Simulation summary

MgHfIrIn (F-43m) by rSCAN => calculated lowest direct bandgap 1.460 eV